Task: estimate the r2SCAN shifted to the HSE06 gap result for PrCeLi₂O₂Se₂ (space group P4mm, tetragonal) (remark: 4f levels left out).
Answer: E_onset (direct absorption, α = 1/μm) 2.90 eV, theoretical optical absorption onset relative to Eg 0.13 eV, E_onset (direct absorption, α = 10/μm) 5.91 eV, direct-transition absorption coefficient α(589 nm) 0.00 per μm and η_max of an ideal 0.5 μm thick solar cell (direct transitions only) 4.6 %

Q: What does r2SCAN+U+rVV10 give for CuPt3O8 (space group R-3m)?
A: The absolute local spin moment on Cu including SOC is 0.86 μB.